With r²SCAN ΔSCF on r²SCAN+rVV10 geometries, we obtain for a C atom (bonded to 3 H and C) of intact adsorbed MeCHO on Mo(110)-(2×1)-O (θ = 1/2, 3-fold hollow sites) (adsorption density 0.89 nm⁻²) (remark: not checked against measurements) a core-level C 1s binding-energy shift (relative to C bonded to 3 H and C in gaseous MeCHO, after adding the adsorbate-free surface's work function) of -2.20 eV, an initial-state part of the C 1s shift (relative to C bonded to 3 H and C in gaseous MeCHO, after adding the adsorbate-free surface's work function) of 0.15 eV and a final-state (screening) part of the C 1s shift (relative to C bonded to 3 H and C in gaseous MeCHO, after adding the adsorbate-free surface's work function) of -2.35 eV.
With r²SCAN ΔSCF on r²SCAN+rVV10 geometries, we obtain for a C atom (in C9H23HfN3; bonded to H, N and C) of the adsorbed product of the step O-Hf(NEtMe)3* + H → O-Hf(NEtMe)2(NMeCHMe)* + H2 (earlier: Hf(NEtMe)4 binds at O-H and loses NEtMe as HNEtMe) on α-cristobalite SiO2(101) with 4.9 Q³ silanols/nm² (adsorption density 0.61 nm⁻²) (remark: not checked against measurements; the product may have lower forms; about the mean of a spin-split line) a core-level C 1s binding-energy shift (relative to C bonded to 2 H, N and C in gaseous Hf(NEtMe)4) of -0.95 eV, an initial-state part of the C 1s shift (relative to C bonded to 2 H, N and C in gaseous Hf(NEtMe)4) of 0.15 eV and a final-state (screening) part of the C 1s shift (relative to C bonded to 2 H, N and C in gaseous Hf(NEtMe)4) of -1.10 eV.
Calculations on a C atom (bonded to 2 H and 2 C; C-C 1.52 to 1.53 Å) of intact adsorbed BuPO3H2 on HfO2(-111) (monoclinic, hydroxylated, 2.3 terminal OH nm⁻² + 2.3 bridging OH nm⁻²) (adsorption density 0.76 nm⁻²) with PBEsol ΔSCF on r²SCAN+rVV10 geometries (remark: not checked against measurements; at best metastable, as a reacted form is lower) yield a core-level C 1s binding-energy shift (relative to C bonded to 2 H and 2 C in gaseous BuPO3H2, 1.52 and 1.52 Å from its heavy neighbours) of -1.14 eV.
With r²SCAN ΔSCF on r²SCAN+rVV10 geometries, we obtain for a C atom (bonded to 3 H and N; one of 4 alike) of intact adsorbed Hf(NEtMe)4 on uncovered (0001) face of ruthenium (adsorption density 0.63 nm⁻²) (remark: not checked against measurements) a core-level C 1s binding-energy shift (relative to C bonded to 3 H and N in gaseous Hf(NEtMe)4, after adding the adsorbate-free surface's work function) of -0.48 eV, an initial-state part of the C 1s shift (relative to C bonded to 3 H and N in gaseous Hf(NEtMe)4, after adding the adsorbate-free surface's work function) of 1.92 eV and a final-state (screening) part of the C 1s shift (relative to C bonded to 3 H and N in gaseous Hf(NEtMe)4, after adding the adsorbate-free surface's work function) of -2.40 eV.
With PBEsol ΔSCF on r²SCAN+rVV10 geometries, we obtain for a C atom (in C2H6Al; bonded to 3 H and Al; one of 2 alike) of reacted AlMe3 (split into C2H6AlCl (with Cl from the slab, with no bond to the surface) and CH3 (on Si)) on Si(100)-(2×1) with the dangling bond of every dimer atom saturated by one Cl (adsorption density 0.85 nm⁻²) (remark: not checked against measurements; other products may be lower) a core-level C 1s binding-energy shift (relative to C bonded to 3 H and Al in gaseous AlMe3) of -0.65 eV.
With r²SCAN ΔSCF on r²SCAN+rVV10 geometries, we obtain for a C atom (in C4H10AlO; bonded to H, O and 2 C) of reacted AlMe2(OiPr) (split into C4H10AlO (on Al and O) and CH3 (on Al)) on Al2O3(0001) (α phase, clean surface) (adsorption density 0.73 nm⁻²) (remark: not checked against measurements; other products may be lower) a core-level C 1s binding-energy shift (relative to C bonded to H, O and 2 C in gaseous AlMe2(OiPr)) of 0.19 eV, an initial-state part of the C 1s shift (relative to C bonded to H, O and 2 C in gaseous AlMe2(OiPr)) of 1.02 eV and a final-state (screening) part of the C 1s shift (relative to C bonded to H, O and 2 C in gaseous AlMe2(OiPr)) of -0.83 eV.
Calculations on a C atom (bonded to 1 F at 1.42 Å and 3 Si at 1.85 to 1.89 Å; bonded to the added F; 0.8 Å into the 4H-SiC from the interface) at a C dangling bond (backed by three Si) with added F (charge 0; 0.2 Å into the 4H-SiC from the interface) in a stack of 4H-SiC(11-20)/SiO2 interface structure with PBEsol ΔSCF on HSE06 geometries (remark: atoms' shifts narrowly missed their lab check; one small model of the interface) yield a core-level C 1s binding-energy shift (relative to the mean line inside the 4H-SiC without the defect) of 1.76 eV, an initial-state part of the C 1s shift (relative to the mean line inside the 4H-SiC without the defect) of 1.28 eV and a final-state (screening) part of the C 1s shift (relative to the mean line inside the 4H-SiC without the defect) of 0.48 eV.
With r²SCAN ΔSCF on r²SCAN+rVV10 geometries, we obtain for a C atom (bonded to H and 2 C) of intact adsorbed acetylacetone (enol) on pristine p(2×2)-reconstructed Ge(100) with buckled dimers (adsorption density 0.78 nm⁻²) (remark: not checked against measurements) a core-level C 1s binding-energy shift (relative to C bonded to H and 2 C in gaseous Hacac) of -1.64 eV, an initial-state part of the C 1s shift (relative to C bonded to H and 2 C in gaseous Hacac) of 0.37 eV and a final-state (screening) part of the C 1s shift (relative to C bonded to H and 2 C in gaseous Hacac) of -2.01 eV.
With PBEsol ΔSCF on r²SCAN+rVV10 geometries, we obtain for a C atom (in C2H4O; bonded to 3 H and C) of reacted MeCHO (turned into C2H6NO (with NH2 from the slab, on Si)) on β-Si3N4(0001) with 6.0 NH2 and 6.0 NH per nm² (coverage 0.67 per nm²) (remark: not checked against measurements; other products may be lower) a core-level C 1s binding-energy shift (relative to C bonded to 3 H and C in gaseous MeCHO) of -2.42 eV.